Computed values

crystal & symmetry & functional & result \\
\hline
tetragonal Ti$_{2}$AsF & P4/mmm & r²SCAN+rVV10 & E$_{f}$ -1.6 eV atom⁻¹ \\
monoclinic ScSbSe$_{2}$ & P2$_{1}$/m & r²SCAN+rVV10 & mass per unit volume 4.88 g/cc; formation energy with respect to competing phases 45 meV/atom; cohesive energy E$_{c}$ 4.35 eV atom⁻¹ \\